DFT results

r²SCAN gives CoFe2Se4 (space group C2/m, monoclinic) a density of 5.80 g/cm³, a cohesive energy of 3.75 eV/atom and a states at Fermi level of 0.37 per eV per atom. a learned potential, on slabs that it relaxed and DFT didn't predicts that AgHg (space group P-3m1, trigonal) (face: (0 0 1)) has a mean surface energy of the equilibrium shape, from slabs that a learned potential relaxed and DFT didn't of 0.66 J/m², a share of the equilibrium shape on its main form of face, from slabs that a learned potential relaxed and DFT didn't of 46 %, a flatness of the equilibrium shape, from slabs that a learned potential relaxed and DFT didn't of 1.27, an elongation of the equilibrium shape, from slabs that a learned potential relaxed and DFT didn't of 1, a sphericity of the equilibrium shape, from slabs that a learned potential relaxed and DFT didn't of 0.89 and a share of the equilibrium shape on {001}, from slabs that a learned potential relaxed and DFT didn't of 32 %. r²SCAN gives MgBeSi (space group P4/nmm, tetragonal) a volume of 14.9 Å³/atom. r²SCAN predicts that Ba2SrH6 (space group P-62m, hexagonal) has a volume of 16.9 Å³/atom. r²SCAN gives Cs2W2O7 (space group C2/c) a volume of 22.2 Å³/atom. r²SCAN+rVV10 gives K2Se2S (space group Cmc2_1, orthorhombic) a volume of 29.1 Å³/atom. r²SCAN+rVV10 predicts that AuBO3 (space group P6_3/mmc, hexagonal) has a magnetic moment of 0.00 μB/atom. HSE gives lead oxymolybdate (space group C2/m, monoclinic) a calculated least direct gap of 4.07 eV. r²SCAN+rVV10 predicts that the (001) Ti4Bi2H surface (space group I4/mmm, tetragonal) has a surface energy of 0.76 J/m2. ΔSCF r²SCAN with Berry-phase dipoles gives the neutral OV center in 3C-SiC with a back C atom under (−1, +1, +0.5)% strain a Stark dipole along z of -0.410 D. GGA-PBE predicts that ScTiCu4 (space group P4/nmm, tetragonal) has a formation energy of -0.13 eV/atom. HSE06+D3 predicts that Cu2WSe4 (space group I-42m) has a formation energy of -0.27 eV/atom. r²SCAN predicts that RbAcTiO4 (space group P4/nmm, tetragonal) has a formation energy of -3.21 eV/atom. r²SCAN+rVV10 gives the (103) defect chalcopyrite zinc gallium sulfide surface (space group I-4, tetragonal) a surface energy of 0.82 J/m2. VASP (mBJ) gives 1.6 µm of (GeSi)(Si), doped to 2e15 cm⁻³ a breakdown voltage of 49.5 V, an electrons' drift velocity at breakdown of 0.811 10⁷ cm/s and a field at which holes ionise 10⁴ times per cm of 0.367 MV/cm. Our DFT code (PBEsol) predicts that Si: the Si(001) surface with 1 Ge, 4 O and 1 H added, and 1 Si removed, structure d5b869 has an energy from the start of -0.45 eV. HSE predicts that Tl2MgF4 (space group I4/mmm) has a calculated band gap of 4.63 eV. r²SCAN gives Ga5Al(BO3)6 (space group P-3) a bulk modulus of 217 GPa. the Wannier-Mott model (on r²SCAN's masses and permittivity) predicts that LiCd7PdRh15O32 (space group R3m) (remark: by the Wannier-Mott model) has a calculated binding energy of the exciton that the optical gap counts of 0.17 eV. HSE06's gap, shifted by Allen-Heine-Cardona theory (r²SCAN) and a learned potential's expansion (of a structure that only it relaxed) predicts that ZnNiF6 (space group R-3) has a band gap at 300 K, with r2SCAN's phonons of 3.10 eV. r²SCAN gives CaAl2Se4 (space group Cccm, orthorhombic) a calculated band gap of 3.54 eV. VASP (RPBE) predicts that Pd-covered Pt(111) strained by +1.5% at a temperature of 140 °C and a pressure of 100 Pa (remark: counted from water less hydrogen) has an energy of adsorbed O of 1.22 eV. r²SCAN predicts that NaZr4Se5 (space group P6_3/mmc, hexagonal) has a volume of 20.9 Å³/atom. VASP (PBEsol) predicts that Ga-doped Ge (10^20.1 cm⁻³) grown at 650 °C has a log10 of the holes per cm³ of 20.10, an acceptor level of 0.00790 eV and a supersaturation of -0.497 eV.